Computed values

ordered In0.125Ga0.875Te0.5S0.5 (P3m1, no. 156), substitutional arsenic on the tellurium site (site 2 of 4), 1 in 12
functional: LDA
remark: doubtful: it includes the strain energy of another functional's geometry
substitution energy: 0.74 eV

WTiCN (P3, no. 143), substitutional vanadium on the titanium site (site 3 of 3), 1 in 9
functional: r2SCAN+rVV10
substitution energy: 0.60 eV